Computed values

formula & symmetry & system & functional & remark & result \\
\hline
rhodium (Rh) & Fm$\bar{3}$m & jump of one solute Ta atom into a neighboring Rh vacancy, migration path of 2.69 Å, initial-to-final site vector (0, 0.5, 0.5) in crystal coordinates & PBEsol & not checked against measurements & migration barrier 1.73 eV \\
ruthenium (Ru) & P6$_3$/mmc & jump of one host Ru atom into a neighboring Ru vacancy, migration path of 2.7 Å, initial-to-final site vector (1, 1, 0) in crystal coordinates & PBEsol & not checked against measurements & migration barrier 2.44 eV \\
dizirconium silicide (Zr$_2$Si) & I4/mcm & jump of one host Zr atom into a neighboring Zr vacancy, migration path of 3.53 Å, initial-to-final site vector (0.18, -0.5, 0) in crystal coordinates & RPBE & not checked against measurements; not relaxed in its magnetic state & migration barrier 2.82 eV \\
W & Im-3m & jump of one solute Fe atom into a neighboring W vacancy, 2.74 Å jump with fractional vector 0.5, 0.5, 0.5 & PBEsol & not checked against measurements & migration barrier 0.95 eV \\
Au & Fm-3m & jump of one solute Zr atom into a neighboring Au vacancy, 2.92 Å jump with fractional vector 0, 0.5, 0.5 & RPBE & not checked against measurements; may depend on the cell's size & migration barrier 0.96 eV \\
iridium (Ir) & Fm$\bar{3}$m & jump of one solute Sb atom into a neighboring Ir vacancy, migration path of 2.72 Å, initial-to-final site vector (0, 0.5, 0.5) in crystal coordinates & RPBE & not checked against measurements & migration barrier 0.68 eV \\
Ta & Im-3m & jump of one solute W atom into a neighboring Ta vacancy, 2.86 Å jump with fractional vector 0.5, 0.5, 0.5 & RPBE & not checked against measurements & migration barrier 0.98 eV \\
Al$_3$Ni$_2$ & P$\bar{3}$m1 & jump of one host Ni atom into a neighboring Ni vacancy, migration path of 2.72 Å, initial-to-final site vector (0.33, 0.67, -0.29) in crystal coordinates & RPBE & not checked against measurements & migration barrier 2.42 eV \\
molybdenum (Mo) & Im$\bar{3}$m & jump of one solute Al atom into a neighboring Mo vacancy, migration path of 2.73 Å, initial-to-final site vector (0.5, 0.5, 0.5) in crystal coordinates & r2SCAN & not checked against measurements & migration barrier 0.77 eV \\
AlRe$_2$ & I4/mmm & jump of one host Al atom into a neighboring Al vacancy, migration path of 4.22 Å, initial-to-final site vector (-1, 1, 0) in crystal coordinates & PBEsol & not checked against measurements & migration barrier 8.19 eV \\
diplatinum silicide (Pt$_2$Si) & I4/mmm & jump of one host Pt atom into a neighboring Pt vacancy, migration path of 2.79 Å, initial-to-final site vector (-0.5, 0.5, 0) in crystal coordinates & r2SCAN & not checked against measurements; the jump passes through an intermediate minimum & migration barrier 1.26 eV \\
copper dialuminide (CuAl$_2$) & I4/mcm & jump of one host Cu atom into a neighboring Cu vacancy, migration path of 4.24 Å, initial-to-final site vector (-0.5, -0.5, 0) in crystal coordinates & r2SCAN & not checked against measurements; the jump passes through an intermediate minimum & migration barrier 2.36 eV \\
HfAl & Cmcm & jump of one host Al atom into a neighboring Al vacancy, 4.27 Å jump with fractional vector 0, 0, 1 & r2SCAN & not checked against measurements; another atom leaves its site on the way & migration barrier 5.26 eV \\
niobium (Nb) & Im$\bar{3}$m & jump of one solute Pd atom into a neighboring Nb vacancy, migration path of 2.86 Å, initial-to-final site vector (0.5, 0.5, 0.5) in crystal coordinates & RPBE & not checked against measurements & migration barrier 1.01 eV \\
MoAl$_5$ & R$\bar{3}$c & jump of one host Al atom into a neighboring Al vacancy, Al(12c) → equivalent site, 2.83 Å hop, fractional displacement (-0.33, -0.67, 0) & r2SCAN & not checked against measurements & migration barrier 0.53 eV \\
aluminum (Al) & Fm$\bar{3}$m & jump of one solute Sb atom into a neighboring Al vacancy, migration path of 2.83 Å, initial-to-final site vector (0, 0.5, 0.5) in crystal coordinates & RPBE & not checked against measurements & migration barrier 0.27 eV \\
Al2Ti & Cmmm & jump of one host Ti atom into a neighboring Ti vacancy, 3.99 Å jump with fractional vector 0, 0, 1, with the a axis shorter than b & PBEsol & not checked against measurements & migration barrier 5.49 eV \\
ZrSi2 & Cmcm & jump of one host Si atom into a neighboring Si vacancy, 3.48 Å jump with fractional vector -0.5, 0.2, 0, from the 4c Si site whose nearest neighbor is Si at 2.39 Å to the 4c Si site whose nearest neighbor is Si at 2.60 Å & PBEsol & not checked against measurements & migration barrier 1.18 eV; energy barrier for the reverse jump 1.60 eV \\
copper (Cu) & Fm$\bar{3}$m & jump of one solute Rh atom into a neighboring Cu vacancy, migration path of 2.53 Å, initial-to-final site vector (0, 0.5, 0.5) in crystal coordinates & RPBE & not checked against measurements & migration barrier 1.01 eV \\
AlMo$_3$ & Pm$\bar{3}$n & jump of one host Mo atom into a neighboring Mo vacancy, migration path of 3.03 Å, initial-to-final site vector (-0.25, 0.5, -0.25) in crystal coordinates & PBEsol & not checked against measurements & migration barrier 3.47 eV \\